First-principles data

At the r2SCAN+rVV10 level, the etch step (*Si)2(*SiH)SiH + Cl2(g) → (*Si)2SiHCl + *SiHCl (Cl2 breaking the Si-Si dimer bond) on Si(100)-(2×1), with one H on each dimer atom (1.18 nm² cell) (remark: not checked against measurements) shows an energy of adsorption before the reaction step (negative if bound) of -0.21 eV and a product energy with respect to the separated reactants of -3.49 eV.
At the rev-vdW-DF2//r2SCAN+rVV10 level, the etch step (*CH2)(*O)2SiF + H2O(g) → (*CH2)(*O)SiF(OH) + *OH (H2O breaking the Si-O back bond; CH2 in place of one of the site's O neighbours) on α-cristobalite SiO2(101) with 4.9 single silanols per nm² (1.63 nm² cell) (remark: not checked against measurements) shows an energy change on adsorption of the intact reactant (negative if bound) of -0.61 eV, an energy of reaction (infinitely separated reactants to product) of -0.03 eV and a reaction energy from separated reactants to product at the most favorable site found of -0.11 eV.